Calculated properties

At the optB88-vdW//rev-vdW-DF2 level, cyclo[C(CHCH$_{3}$)CHCHCHCHCH]* + * → cyclo[C(CHCH$_{2}$)CHCHCHCHCH]* + H* over Ru(0001) (remark: the same calculation in rev-vdW-DF2 missed its lab check) shows a reaction barrier measured from the adsorbed reactant of 0.80 eV.
At the r2SCAN+rVV10//rev-vdW-DF2 level, SiH(CH$_{3}$)$_{2}$(a) → SiHCH$_{3}$(a) + CH$_{3}$(a) on the molybdenum (110) surface (remark: the same calculation in rev-vdW-DF2 missed its lab check) shows a reaction barrier measured from the adsorbed reactant of 0.45 eV.